DFT results

Task: estimate the PET-OMAD-S (machine-learned potential) result for Ca2YInTe5 (P2_1).
Answer: formation energy -1.2 eV per atom

Q: What does DFT-LDA give for FeRhPtAl (Pmmm)?
A: The magnetic moment is 0.9 μB per atom.

Q: What does DFT (PBEsol) give for NbMoCo2Si2 (Pmn2_1) (remark: doubtful: it includes the strain energy of another functional's geometry)?
A: The formation energy is -0.7 eV per atom.

Q: What does DFT-LDA give for HfTiW2Mo2 (Imm2)?
A: The density of states within about 0.2 eV of the Fermi level is 0.496 states/eV per atom.

Task: estimate the PET-OMat-S (machine-learned potential) result for K2TaNbO6 (P4/mmm) (remark: without LO-TO splitting).
Answer: highest zone-center phonon 788 cm⁻¹

Task: estimate the PET-OMat-S (machine-learned potential) result for Hg2Cd2S3Se (P3m1).
Answer: lowest optical phonon at the zone centre (negative if imaginary) 15.17 cm⁻¹

Task: estimate the SevenNet-0 (machine-learned potential) result for Sn3GeSi2N8 (Pm) (+1.6% biaxial strain parallel to (010), zero out-of-plane strain).
Answer: energy relative to the unstrained cell 7.325 meV/atom and mean in-plane stress, positive in tension 5.051 GPa

Task: estimate the GW (G0W0 from PBE) result for PbGe3Se4 (Pm) (-1.5% isotropic strain within the (001) plane).
Answer: calculated smallest direct gap 1.000 eV